First-principles data

When coherently strained Cu on TiN(111) with a full O monolayer where the next N layer would sit is calculated with r²SCAN+rVV10, the epitaxial strain vs. relaxed fcc (111) of the film material (tension > 0) is 18.6 %.
We ran r²SCAN+rVV10 on a fully strained (unrelaxed in-plane) epitaxial Ta layer on Mo(100) and found that its in-plane biaxial strain relative to the film's own bulk bcc (100) (positive = tensile) is -4.6 %.
We ran r²SCAN+rVV10 on pseudomorphic W on bare c-TaN(100) and found that its in-plane biaxial strain relative to the film's own bulk bcc (100) (positive = tensile) is -1.9 %.
When a fully strained (unrelaxed in-plane) epitaxial Pd layer on Ag(100) is calculated with r²SCAN+rVV10, the epitaxial strain vs. relaxed fcc (100) of the film material (tension > 0) is 4.8 %.